First-principles data

C substituting for Si at the coincidence interface of B20 CoSi(001) with Ta-terminated WC-type TaN(0001) (one solute per 1.54 nm² of interface, lattice-matched at 8:21 surface cells with a 0° twist, mismatch strain of -0.5% and -1.5% taken up by TaN) was studied in GGA-PBEsol (remark: not checked against measurements; an idealized interface, with no sites tried inside the TaN; the interface was relaxed in a higher electronic state; the solute relaxes over 1 Å off that site), where its E_seg,min (from a substitutional site in bulk CoSi, negative if bound) equals -2.42 eV. C substituting for Si at the coincidence interface of B20 CoSi(001) with bcc Ta(110) (substituting for Si 0.3 Å from the interface plane, one solute atom per 1.15 nm², matched at 6:15 surface cells, rotated by 1°, Ta strained by 2.7% and -3.2%) was studied in r²SCAN (remark: not checked against measurements; an idealized interface, with no sites tried inside the Ta; r2SCAN probably overstates its magnetism; a lower structure may exist; a lower, rearranged form isn't counted; may not be fully relaxed; the host has moments that may be an artifact; the interface was relaxed in a higher electronic state; the solute relaxes over 1 Å off that site), where its bulk-to-segregation-site energy difference for the solute, substitutional in bulk CoSi as reference (negative = exothermic segregation) equals -2.18 eV.